When an O vacancy with added 2 F near the interface of HfSiO4 on Si(001) (0.4 Å into the amorphous HfSiO4 from interface 1, the upper (001) face of Si against HfSiO4) is calculated with hybrid DFT (HSE06) (remark: one site in one model; not checked against measurements), the binding energy (positive if bound) relative to 2 separate atoms of interstitial F 6.8 Å into the amorphous HfSiO4 (Fermi level at the VBM of Si) is 1.66 eV, the binding energy (positive if bound) relative to 2 separate atoms of interstitial F 6.8 Å into the amorphous HfSiO4 (Fermi level at mid-gap of Si) is 0.54 eV and the binding energy (positive if bound) relative to 2 separate atoms of interstitial F 6.8 Å into the amorphous HfSiO4 (Fermi level at the CBM of Si) is -0.59 eV.